Simulation summary

NiPd3Pt2Si3 (Amm2, #38) by WC (remark: doubtful: it includes the strain energy of another functional's geometry) => energy of mixing ΔE_mix (reference states: Pd4Pt2Si3 and Ni4Pt2Si3, both in space group Amm2) -20.07 meV atom⁻¹